Rh$_{2}$BaSi$_{2}$ (P2$_{1}$/c, No. 14)
functional: r²SCAN
shear modulus: 44 GPa
elastic modulus: 117 GPa

ZnHgAg$_{2}$Cs$_{2}$As$_{2}$ (C2/m, No. 12)
functional: r²SCAN+rVV10
magnetization M: 0.00 μ_B/atom

FeIn4Si5 (P3m1)
functional: r²SCAN
V/N: 20.9 Å^3/atom

Cr$_{2}$Ta$_{2}$C$_{3}$ (R-3m, No. 166)
functional: r²SCAN
largest atomic magnetic moment: 1.99 μ_B
μ_0M_s: 0.00 T
absolute value of the spin polarization at E$_{F}$: 0.00 %
FM stabilisation energy against the most favourable competing order: -129 meV per magnetic atom

Zn$_{5}$O$_{4}$ (P3m1, No. 156)
functional: r²SCAN
formation energy per atom: -1.42 eV/atom

AuS (C2/m), no spin
functional: r²SCAN+rVV10
V/N: 21.6 Å^3/atom

SbO$_{2}$F (P2$_{1}$/c, No. 14)
functional: diffusion Monte Carlo on cohesion (with LDA's fixed nodes, against r²SCAN)
cohesive energy correction ΔE$_{coh}$ from diffusion quantum Monte Carlo: 0.13 eV/atom

Bi$_{2}$PrO$_{4}$Cl (P4/mmm, No. 123)
functional: r²SCAN+rVV10
shear modulus: 37 GPa
elastic modulus: 96 GPa

FeSc2RuTe6 (Pm)
functional: r²SCAN+rVV10
formation energy per atom: -0.80 eV/atom

Fe$_{4}$CdSr$_{3}$O$_{12}$ (I4/mmm, No. 139)
functional: r²SCAN
remark: the magnetic order is undecided
magnetization M: 0.00 μ_B/atom

CrAuF$_{7}$ (P-1, No. 2)
functional: r²SCAN+U+rVV10
calculated bandgap: 0.24 eV

Na2CdOF2 (I4/mmm)
functional: r²SCAN+rVV10
magnetization M: 0.00 μ_B/atom

Cu$_{3}$BaSbO$_{5}$ (P4/nmm, No. 129)
functional: r²SCAN
V/N: 19.1 Å^3/atom

FeMoO3 (Pnma)
functional: r²SCAN+U
compression modulus: 158 GPa

Os$_{2}$Re$_{6}$Zr$_{3}$Pa (P3m1, No. 156)
functional: r²SCAN
calculated bandgap: 0.00 eV

PdCu$_{3}$SbSe$_{5}$ (P2$_{1}$, No. 4)
functional: r²SCAN+rVV10
formation energy per atom: -0.26 eV/atom

Cr$_{2}$MnCoTe$_{6}$ (P-31m, No. 162)
functional: r²SCAN
compression modulus: 42 GPa

Hf$_{2}$PdO$_{6}$ (R-3m, No. 166)
functional: r²SCAN
magnetization M: 0.00 μ_B/atom

Sc$_{5}$Gd$_{3}$O$_{12}$ (Ia-3d, No. 230)
functional: HSE
HSE06 mean altermagnetic band splitting: 0.006 eV

IrScBiO$_{6}$ (P4$_{2}$nm, No. 102)
functional: r²SCAN+rVV10
largest atomic magnetic moment: 0.51 μ_B
μ_0M_s: 0.00 T
absolute value of the spin polarization at E$_{F}$: 0.00 %
FM stabilisation energy against the most favourable competing order: -9 meV per magnetic atom

Sn$_{2}$Tl$_{2}$S$_{3}$ (C2/c, No. 15)
functional: r²SCAN+rVV10
magnetization M: 0.00 μ_B/atom

Al$_{2}$Ge$_{2}$O$_{7}$ (P2/m, No. 10)
functional: r²SCAN
compression modulus: 213 GPa

Rh2As (Fm-3m), (110) surface
functional: r²SCAN
work function Φ: 4.73 eV

TaLaBa$_{2}$O$_{6}$ (C2/m, No. 12)
functional: HSE
calculated bandgap: 5.11 eV